Calculated properties

formula  system  method  remark  adsorbate charge state from Bader charge analysis (net charge, electron gain negative) [e]  VL shift upon adsorption [eV]
W(NtBu)2(NMe2)2 adsorbed on hydroxylated monoclinic HfO2(-111), with 2.3 terminal OH and 2.3 bridging OH per nm²  coverage 0.57 per nm², intact  r2SCAN+rVV10  at best metastable, as a reacted form is lower in r2SCAN+rVV10  0.10  -0.66